DFT (r2SCAN) gives neutral interstitial C in Hf3ZrN4 in Cm (supercell of 40 atoms) a D(E) averaged from about 0.4 eV below to about 0.4 eV above EF of 0.233 states/eV per atom.

DFT-PBE gives VPtSe2Te2 in Pm a D(E) averaged from about 0.4 eV below to about 0.4 eV above EF of 0.478 states/eV per atom, a DOS spin polarization near EF of 48.01 % and a maximum atom-resolved spin moment of 1.254 Bohr magnetons.

DFT-PBEsol gives Bi on the Nb site (site 1 of 3) in TaNb5N6 in R32 (doped with 20% bismuth) a D(E) averaged from about 0.4 eV below to about 0.4 eV above EF of 0.321 states/eV per atom.

revTPSS predicts that Al on the Si site (next to 4 Hf, 2 Si and 3 Ti) in HfTiSi2 in P21/m (doped with 25% aluminum) has a D(E) averaged from about 0.4 eV below to about 0.4 eV above EF of 0.443 states/eV per atom.